Simulation summary

## TiNbW2Al12 in Pmmm
DFT-r2SCAN results
cell parameter a: 3.804 Å
lattice parameter b: 7.622 Å
c-axis length: 8.396 Å
density: 5.677 g/cm^3
average nearest-neighbor distance ⟨dNN⟩: 2.685 Å
minimum first-shell coordination distance d_min of Al: 2.670 Å

## Fe4Sb5O13 in P-1, constrained to the Fe4As5O13 lattice
mBEEF results
total magnetic moment per atom: 0.9 Bohr magnetons per atom

## GaAl4N5 in I4/m, -4.5% axial strain in the [100] direction
WC results
calculated Eg (direct): 3.950 eV

## Ru3Ni in Pmm2, +0.75% isotropic strain within the (001) plane
DFT-r2SCAN results
largest Ni–ligand distance in the first coordination shell: 2.715 Å
ε⊥ (normal to the (001) plane): -0.574 %

## ScNbN2 in P-6m2
DFT-r2SCAN results
V/N: 11 Å^3/atom

## Fe3CoPtNi in P4mm
PET-OMat-S (machine-learned potential) results
E_f: 0.0 eV/atom

## Au3Ag4Zn2In3 in P3m1
DFT-PBEsol results
V/N: 18 Å^3/atom

## Ba2PtCuSb2 in P-6m2, +3% isotropic strain within the (0001) plane
MN12-SX results
calculated bandgap energy: 0.0 eV